optB88-vdW//rev-vdW-DF2 predicts that adsorbed Hf(HF)NF on Hf/N-terminated HfN(100) (remark: the same calculation in rev-vdW-DF2 missed its lab check; some starts fell apart, so it may be short-lived) has a formation energy taking Hf(s), HF(g), NH3(g) and H2(g) as the reference states of -3.51 eV. RPBE//rev-vdW-DF2 predicts that adsorbed CH2C(O)CHCC on Al-terminated NiAl(100) (remark: the same calculation in rev-vdW-DF2 missed its lab check) has a formation energy E_f with respect to gaseous CH4, H2O and H2 of 6.01 eV. optB88-vdW//rev-vdW-DF2 predicts that adsorbed NH2NH on Mo(321) with preadsorbed F at 10.8 atoms/nm² (1.11 nm² surface supercell) (remark: the same calculation in rev-vdW-DF2 missed its lab check on clean surfaces) has an E_f (vs. NH3(g), H2(g)) of 0.43 eV and a weakening of adsorption relative to the clean surface (positive if weaker) of 0.80 eV. rev-vdW-DF2 gives adsorbed NH2 on Rh(100) (remark: this method missed its lab check) an E_f (vs. NH3(g), H2(g)) of -0.82 eV.